DFT results

- OH-terminated α-cristobalite SiO2(101) with 4.9 OH nm⁻² as single silanols, reaction B-O-H* + Sn(NMe2)4 → B-O-Sn(NMe2)3* + HNMe2 (next cycle's ligand exchange; following O-H* + BCl3 → O-BCl2* + HCl and then O-BCl2* + H2O → O-BCl(OH)* + HCl and then O-BCl(OH)* + H2O → O-B(OH)2* + HCl; the grafted B is bonded to one O of the surface), A_cell = 1.63 nm²: rev-vdW-DF2//r2SCAN+rVV10 (remark: r2SCAN+rVV10 missed its lab check on barriers; a lower path may exist) transition-state energy above the adsorbed reactants 0.32 eV, transition-state energy relative to the separated reactants -1.14 eV, reverse barrier from the adsorbed products 1.01 eV, maximum rise in energy from any state to a later one on the full reaction and desorption profile 1.44 eV